DFT results

| formula | symmetry | functional | calculated Eg [eV] |
|---|---|---|---|
| alpha-iodic acid | - | HSE06 | 4.46 |
| CaMg9Al3 | C2/m, #12 | r2SCAN | 0.00 |